DFT results

NH3 on an otherwise clean Ru(10-10) surface (coverage 1.09 per nm², intact) was studied in r2SCAN+rVV10, where its sum of the net atomic Bader charges over the adsorbate equals 0.14 e and its adsorption-induced work function change equals -1.02 eV.